Computed values

1. CaLa5 (C2/m), (010) surface, 7.5 Å film: PBE mean NN distance 3.573 Å, separation of the film's two opposite outermost atomic planes 5.875 Å, closest atom–atom distance 3.500 Å